DFT results

According to r²SCAN, Hf(Zr) in Al1 C2 Ta2 Zr1 [P63/mmc] (1 out of 8) has a density of states within about 0.4 eV of the Fermi energy of 0.268 states/eV per atom.